Computed values

Calculations on the reaction Ru(cymene)(chd)* → Ru(cyclo[CH2CHCHCHCHCH])(cymene)* + H* on Ru(10-15) precovered with 5.9 NH per nm² (1.69 nm² cell, chd: 1,3-cyclohexadiene, cymene: p-cymene) with harmonic transition-state theory on r²SCAN+rVV10//rev-vdW-DF2 (remark: the same calculation in rev-vdW-DF2 missed its lab check on clean surfaces' barriers; the layer rearranges into a higher form than its reference, and a lower one may exist; the search may have missed a lower arrangement of the layer; may be too fast, as any rise to the separated fragments isn't counted) yield a log₁₀ of the reaction probability per gas-surface collision at 300 °C, without blocking by the layer of 0.0.